DFT results

Task: estimate the r2SCAN+rVV10 result for RuO₄ on the (0001) face of hydroxylated hexagonal La₂O₃ with 10.0 OH/nm² (coverage 0.83 per nm², intact) (remark: one of several forms of this termination; the surface is metastable, as it has a lower form).
Answer: deformation energy of the substrate 1.75 eV, E_def(adsorbate) 0.32 eV, interaction energy of the deformed adsorbate and surface -3.39 eV, ΔEc,nl on adsorption (nonlocal dispersion term) -0.38 eV, adsorption-induced change in zero-point energy -0.01 eV and harmonic wavenumber of the highest-frequency adsorbate mode 945 cm-1

Task: estimate the r2SCAN+rVV10 result for N,N'-diisopropylacetamidine adsorbed on bare Cu(111) (coverage 0.67 per nm², intact).
Answer: deformation energy of the substrate 0.14 eV, E_def(adsorbate) 1.13 eV, interaction energy of the deformed adsorbate and surface -2.41 eV and ΔEc,nl on adsorption (nonlocal dispersion term) -0.81 eV